DFT results

Formula  Symmetry  Functional  Volume [Å³/atom]
AlB5P6  Amm2  PBE+D3(BJ)  16.3